With GGA-PBEsol, we obtain for a neutral V_Na center in Na2NiH4 (space group I4/mmm, tetragonal) (35-atom host supercell, chemical potentials taken from the elemental phases) a formation energy of 0.97 eV.